Simulation summary

MgTi4InN2(11-20) surface (space group P-6m2), t_film = 6.1 Å / DFT (PBEsol) / surface energy 2.0 J/m2
BaCaAs2 (space group P-6m2), (11-20) surface, 9.4 Å film / PET-OMAD-S (machine-learned potential) / surface energy 0.7 J/m2
SrCoSi (space group P4/nmm), (100) surface, 5.8 Å film / hybrid DFT (HSE06) (remark: doubtful: it includes the strain energy of another functional's geometry) / surface energy 1.2 J/m2
Ga2AlPAs2 (space group Imm2), (010) surface, 5.9 Å film / DFT (PBEsol) / surface energy 0.8 J/m2
CsSnF3(010) surface (space group Pnma), t_film = 6.8 Å / PET-MAD-S 1.6 (machine-learned potential) / surface energy 0.2 J/m2
Sc2Fe3Si(10-10) surface (space group P63/mmc), t_film = 4.2 Å / hybrid DFT (HSE06) (remark: doubtful: it includes the strain energy of another functional's geometry) / surface energy 1.7 J/m2
Ca2LaGa6(10-10) surface (space group P6/mmm), t_film = 6.4 Å / WC (remark: doubtful: it includes the strain energy of another functional's geometry) / surface energy 1.1 J/m2
VCoSi (space group Pnma), (001) surface, 10.1 Å film / BLYP (remark: doubtful: it includes the strain energy of another functional's geometry) / surface energy 2.4 J/m2